First-principles data

skutterudite-type NiP₃ by DFT (PBEsol) -> logarithmic mean energy of the phonons that couple 33.8 meV, London penetration depth without defects 81 nm, coherence length without defects 216 nm, spread of the superconducting gap over the Fermi surface 43 %, product of λ and the phonons' mean square energy 680 meV²
GaGeBr in Cmcm by DFT (r2SCAN) -> bulk modulus 18 GPa
Ga11O15N in P1 by DFT (r2SCAN) -> formation energy -1.94 eV/atom
Mg1 O3 V1 in No. 63 by DFT (r2SCAN) (remark: the magnetic order is undecided) -> magnetic moment 0.20 μB/atom
Mg4 Sc5 in No. 139 by DFT (PBEsol) -> magnetic moment 0.15 μB/atom
Cu1 La1 Si3 Sr1 in No. 69 by DFT (r2SCAN) -> ratio of the second-greatest to the greatest of the three principal plasma energies 0.93, share of sunlight that a flat surface absorbs 55 %, transmittance of daylight through a film 10 nm thick 27 %, plasmonic quality −ε1/ε2 at 633 nm 0.00, reflectance at 633 nm 39 %, contrast of the reflectance between polarisations at 633 nm 19 points
H1 La1 Pd1 Si1 in No. 129 by DFT (r2SCAN) -> density 6.59 g/cm³, energy above competing phases 26 meV/atom, cohesive energy 4.62 eV/atom, states at Fermi level 0.45 per eV per atom
HgCd4Se5 in R3m, (11-23) surface by r2SCAN+rVV10 -> surface energy 0.50 J/m2
ScZr2In in P4/mmm by DFT (r2SCAN) -> density 6.33 g/cm³, energy above competing phases 40 meV/atom, cohesive energy 4.74 eV/atom, states at Fermi level 0.89 per eV per atom
BiScO4 in P2/c by DFT (r2SCAN) -> calculated least direct gap 1.61 eV
Sr18Ni13O42 in P1 by r2SCAN+U -> formation energy -2.05 eV/atom
KMgBO3 in P213 by phonons at Γ and the response to a field (r2SCAN) -> static permittivity, as AMSET was given it 5.9, polar phonon's effective energy 50 meV
Be1 S5 Zn4 in No. 119 by DFT (r2SCAN) -> calculated band gap 3.10 eV
TiCu2P in I41/amd by G₀W₀@r2SCAN -> lifetime of electrons at 2 eV by G0W0 3.9 fs, inelastic mean free path of electrons at 2 eV by G0W0 0.9 nm, inelastic mean free path of electrons at 5 eV by G0W0 0.9 nm, lifetime of holes at 2 eV by G0W0 11.3 fs, inelastic mean free path of holes at 2 eV by G0W0 2.0 nm
ilmenite-type CuVO₃ in No. 148 by r2SCAN+U -> formation energy -1.80 eV/atom
Au1 Na1 P1 in No. 64 by Meep, on r2SCAN+rVV10 with the gap of HSE06 -> wire-grid extinction ratio at 193 nm 15.1 dB, wire-grid transmittance at 193 nm 26 %